DFT results

a-SiO₂ at a surface coverage of 4.1 OH/nm², reaction O-H* + O-Ta(NtBu)(NMe2)2* → (O)2Ta(NtBu)(NMe2)* + HNMe2 (later ligand exchange; following O-H* + Ta(NtBu)(NMe2)3 → O-Ta(NtBu)(NMe2)2* + HNMe2; the grafted Ta is bonded to one O of the surface), in-plane supercell area of 1.45 nm² by RPBE//r2SCAN+rVV10 (remark: r2SCAN+rVV10 missed its lab check on barriers; may be largely strain; one patch of a glass that a learned potential made) → activation barrier 0.25 eV, reverse barrier (from the adsorbed products) 0.60 eV, overall barrier (largest rise from any state to a later one, desorption included) 0.25 eV
otherwise clean Si(001)-2×1, reaction AlCl2* → AlCl* + Cl* (decomposition of an adsorbed fragment; the group's Cl moves to a surface Si atom that is three or more bonds from its site) at neighbouring atoms of two dimers in one row (Si-AlCl2 and Si-Cl), 2.36 nm² cell by r2SCAN+rVV10 (remark: this method missed its lab check on barriers; a higher saddle may lie on the way; the surface rearranged as it relaxed) → activation barrier 0.12 eV, reverse barrier 0.08 eV, overall barrier (largest rise from any state to a later one) 0.40 eV
(0001) face of beta-Si₃N₄ carrying 6.0 NH₂ and 6.0 NH groups per square nanometer, etch step (*N)2(*NH)SiBr + H2O(g) → (*N)2(*NH)Si(OH) + HBr(g) (H2O replacing Br), simulation cell of 1.50 nm² by HSE06-D3(BJ)//r2SCAN+rVV10 with a ωB97M-V cluster correction (remark: r2SCAN+rVV10 missed its lab check on barriers; the saddle may be that of another motion) → activation barrier (from the adsorbed state) 1.61 eV, transition-state energy (relative to the separated reactants) 1.14 eV, reverse barrier (from the adsorbed products) 1.45 eV
H-Ge(111) surface with each top Ge atom singly terminated, etch step (*Ge)GeH2(OH) → *GeH + GeH(OH)(g) (GeH(OH) leaving), simulation cell of 1.25 nm² by RPBE//r2SCAN+rVV10 (remark: r2SCAN+rVV10 missed its lab check on barriers) → activation barrier 1.52 eV, overall barrier (largest rise from any state to a later one, desorption included) 1.52 eV